Computed values

r2SCAN+rVV10 predicts that Sc4AsS2 (012) (Cmcm) has a γ_surf of 1.25 J m⁻².
r²SCAN gives BaPd5Sn3 (021) (Cmcm) a γ_surf of 0.99 J m⁻².
r2SCAN+rVV10 gives chalcopyrite BeGeAs2 (100) a γ_surf of 1.13 J m⁻².
r²SCAN gives Ag16Cu8RhP7Se32 (01-1) (P1) a γ_surf of 0.25 J m⁻².
r2SCAN+rVV10 gives beta-antimony tribromide (021) a γ_surf of 0.18 J m⁻².
r2SCAN+rVV10 predicts that NbNiTe5 (010) (Cmcm) (no spin) has a γ_surf of 0.20 J m⁻².
r²SCAN predicts that Ca2GaSbO6 (01-12) (R-3) has a γ_surf of 1.37 J m⁻².
r²SCAN predicts that Cu2CdSiSe2S2 (100) (C2) has a γ_surf of 0.33 J m⁻².
r²SCAN gives Sc2RuRh (331) (Fm-3m) a γ_surf of 2.17 J m⁻².
r²SCAN gives the (100) surface of SmZrPt6 (Fm-3m) a γ_surf of 2.06 J m⁻².
r²SCAN predicts that Ag8Ga7BSe8S8 (1-21) (P1) has a γ_surf of 0.37 J m⁻².
GGA-PBEsol gives Y2Ni2In (111) (Cmmm) (no spin) a γ_surf of 1.28 J m⁻².
r²SCAN predicts that Fe4Co5Ge (110) (C2/m) has a γ_surf of 2.56 J m⁻².
r²SCAN predicts that Er2Co2Sn (010) (Cmmm) has a γ_surf of 1.31 J m⁻².
r2SCAN+rVV10 predicts that Gd3BiO3 (20-1) (C2/m) has a γ_surf of 1.11 J m⁻².
r²SCAN gives Mg8Hg3CdS12 (-132) (P1) a γ_surf of 0.55 J m⁻².
r²SCAN gives Pt7Au (111) (Fm-3m) a γ_surf of 1.56 J m⁻².
r2SCAN+rVV10 predicts that KGeP (21-30) (P6_3mc) has a γ_surf of 0.62 J m⁻².
r²SCAN gives La3NiPt (001) (P2_1/m) (no spin) a γ_surf of 0.79 J m⁻².
r²SCAN predicts that phi-Mn3Al10 (0001) has a γ_surf of 1.41 J m⁻².
r²SCAN gives Sc3Ni2 (010) (P-1) (no spin) a γ_surf of 1.29 J m⁻².
r2SCAN+rVV10 gives K4BeAs2 (10-11) (R-3m) a γ_surf of 0.28 J m⁻².
r²SCAN gives a (0001) slab of magnesium (Mg) (P6_3/mmc) a γ_surf of 0.56 J m⁻².
r²SCAN gives the (001) surface of Ba4Sn11NbO16 (Pm) a γ_surf of 0.35 J m⁻².